With PBEsol, we obtain for Al6 Ca1 Pt4 (P6̄m2) a density of states within about 0.4 eV of the Fermi level of 0.385 states/eV per atom.
With PBEsol, we obtain for the point defect Sn_Ta (q = 0) in Sn2 Ta1 (I4/mcm) (supercell size: 24 atoms) a density of states within about 0.4 eV of the Fermi level of 0.565 states/eV per atom.